Simulation summary

* alpha-cristobalite SiO₂ (101) surface carrying 4.9 × 10¹⁴ single silanols/cm², band of the Si-O stretch of O bonded to Mo and Si (mixed with the Si-O stretch of OH bonded to Si; Mo-O stretch of O bonded to Mo and Si; one mode per cell) at the reacting site after the step O-MoCl4* + N2H4 → O-MoCl3(NHNH2)* + HCl (earlier: MoCl5 binds at O-H and loses Cl as HCl), 1.6 nm² cell: r²SCAN+rVV10 (remark: such values missed their lab check in r2SCAN+rVV10; the product may have lower forms) harmonic frequency 989 cm⁻¹, vibrational wavenumber in the harmonic approximation with hydrogen exchanged for deuterium 987 cm⁻¹